Calculated properties

The band of the scissor of CH2 bonded to two C (mixed with the antisymmetric deformation of CH3 bonded to C; one mode per cell) at the reacting site after the step O-H* + O-Si(nPr)Cl2* → (O)2Si(nPr)Cl* + HCl (earlier: Si(nPr)Cl3 binds at O-H and loses Cl as HCl) on amorphous SiO2 surface carrying 4.1 × 10¹⁴ OH/cm² (in-plane cell area of 1.5 nm²) was studied in PBEsol (remark: not checked against measurements; one small patch, and a learned potential made the glass; the product may have lower forms), where its IIR per cell (E ⊥ surface) equals 0.6 km/mol.